Simulation summary

La₂GaSi in P2₁/m | r2SCAN | plasma frequency: 2.27 eV | rms Fermi velocity ⟨v_F²⟩^(1/2): 3.63 ×10⁵ m/s | electrical resistivity times electron MFP: 37.5 ×10⁻¹⁶ Ω m² | lowest Drude plasma frequency: 1.22 eV | max. plasma freq.: 3.19 eV | ρ0λ along the best axis: 20.1 ×10⁻¹⁶ Ω m²
Mg₃Rh₂Cu₃ in Pmmm | r2SCAN | plasma frequency: 4.86 eV | rms Fermi velocity ⟨v_F²⟩^(1/2): 6.99 ×10⁵ m/s | electrical resistivity times electron MFP: 15.7 ×10⁻¹⁶ Ω m² | lowest Drude plasma frequency: 3.35 eV | max. plasma freq.: 5.80 eV | ρ0λ along the best axis: 11.8 ×10⁻¹⁶ Ω m²